Task: estimate the r2SCAN+rVV10 result for Br2Cl9Sb (space group P-1).
Answer: bulk modulus 13 GPa

Q: What does rev-vdW-DF2 give for Bi4PoTe4Se (space group Pm)?
A: The energy of formation is -0.24 eV/atom.

Task: estimate the r2SCAN+rVV10 result for MgMn2P4Rh2 (space group P21/m).
Answer: energy of formation -0.57 eV/atom

Q: What does r2SCAN+rVV10 give for As14I2MoO2Rb10S2 (space group P1)?
A: The volume is 35.4 Å³/atom.